DFT results

transition-state theory on r2SCAN+rVV10 (no better than guessing on published processes) predicts that the initial uptake of tetrakis(dimethylamido)hafnium after the inhibitor butanal (100 Pa; a layer with a one-molecule gap in each cell wherever it stays) on bare W(110) against SiOCH (modelled by methylated amorphous SiO2 with 2.8 Si-CH3 and 1.4 OH per nm²) (partial pressure of the precursor: 10 Pa) (remark: this method missed its lab check on sticking probabilities; first steps on ideal surfaces, not a film's selectivity; one patch of a glass that a learned potential made; the limits are for a further step that takes 1 s or no time; the slab may have a lower form; this approach missed its lab check on selectivity; uptake on SiOCH may be too high; uptake on W(110) may be too high) has a lower bound on log10 of the ratio of uptake rates, W(110) to SiOCH, at 150 °C of -4.1, a lower bound on log10 of the ratio of uptake rates, W(110) to SiOCH, at 250 °C of -5.4, a lower bound on log10 of the ratio of uptake rates, W(110) to SiOCH, at 350 °C of -6.2, an upper end of the range of log10(rate on W(110) / rate on SiOCH) for uptake at 150 °C of -1.2, an upper end of the range of log10(rate on W(110) / rate on SiOCH) for uptake at 250 °C of -3.0 and an upper end of the range of log10(rate on W(110) / rate on SiOCH) for uptake at 350 °C of -4.3.